Simulation summary

GGA-PBEsol run on trigonal strontium vanadium palladium selenide SrV2PdSe8 (space group P-3, trigonal) (remark: doubtful: the gap is so narrow that the bands may be inverted) finished: m_h* (harmonic average over directions) = 0.736 m_e
HSE06 run on orthorhombic calcium tin oxide Ca2SnO4 (space group Pbam, orthorhombic), +3% biaxial strain in (001), no Poisson relaxation finished: mean NN distance = 2.178 Å, minimum first-shell distance around Ca = 2.391 Å, d_max from Ca to its first coordination shell = 2.844 Å